DFT results

According to DFT (PBEsol), W₃Rh₂Pt (P4/mmm) has a density of states within about 0.2 eV of the Fermi level of 0.506 states/eV per atom, a shear modulus (Hill average) of 177.1 GPa, a Young's modulus (Hill average) of 449.5 GPa, an elastic constant C11 of 674.7 GPa, an elastic constant C12 of 92.79 GPa and an elastic constant C13 of 211.1 GPa.
Measurements on unstrained Mn4N (Pm-3m) find an ordered moment of 0.9 μB (for Mn, face-centre Mn site, antiparallel to corner Mn). At the r2SCAN meta-GGA level, antiperovskite Mn₄N (Pm3̄m) (+0.5% uniaxial strain along [001]) shows a density of states within about 0.2 eV of the Fermi level of 0.847 states/eV per atom, a spin polarisation near the Fermi level of -63.80 %, a largest spin moment on one atom of 3.968 μB, an energy relative to the unstrained cell of 0.102 meV/atom and a uniaxial stress, positive in tension of 0.518 GPa.
According to DFT (PBEsol), BaPdTe (I4₁md) has a bulk modulus of 60 GPa.
According to SevenNet-0 (machine-learned potential), Li₃PSe₄ (I4̄2m) has a formation energy of -0.77 eV/atom.